Crystal	Space group	Case	Method	Result	experiment
Pb₃La₅C	#193	-	r2SCAN	atomic volume 31.2 Å3/atom	-
strontium pyroborate (Sr₂B₂O₅)	#14	-	G0W0@r2SCAN (with r2SCAN's spin-orbit coupling added)	calculated smallest direct gap from G0W0 with spin-orbit coupling 7.35 eV; calculated difference between the direct and fundamental band gaps (G0W0+SOC) 0.00 eV	-
Al₄C₂SeS	#82	arsenic replacing selenium	r2SCAN, against HSE06's band edges	acceptor level above the VBM 0.89 eV; deepest defect transition level, from the nearer of the VBM and CBM 0.89 eV; defect luminescence band maximum 1.14 eV; classical barrier for nonradiative carrier capture 1.24 eV	-
Si₁₂CO₂₄	#1	treated as non-magnetic	r2SCAN	formation energy per atom -2.76 eV/atom	-
Mo₇ZrS₁₆	#8	-	r2SCAN+D4	atomic volume 18.5 Å3/atom	-
In₉Cu₁₁	#10	(101̄) surface	r2SCAN	surface formation energy 1.03 J/m2	-
SnHgRb₂Se₄	#121	-	r2SCAN+rVV10	mass per unit volume 5.58 g/cc; energy relative to competing phases -22 meV/atom; cohesive energy (E_coh) 2.97 eV/atom	-
LaAs₂P₃	#11	-	the study of doping limits (r2SCAN, against HSE06's band edges)	p-type pinning energy relative to the VBM -0.46 eV	-
Ga₁₅InGe₈S₈	#5	-	r2SCANh	calculated bandgap 1.62 eV	-
tsumgallite (gallium oxyhydroxide)	-	-	HSE06	calculated bandgap 5.46 eV	GaO(OH) (α, orthorhombic, Pnma): optical gap 5.27 eV (direct allowed, sol-gel film on quartz annealed at 300 C, UV-VIS absorption)
Zr₃MgBa₂O₉	#123	-	r2SCAN+rVV10	formation energy per atom -3.37 eV/atom	-
K₂GeSe₄	#14	-	DD-r2SCANH with spin-orbit coupling	calculated bandgap 3.34 eV	-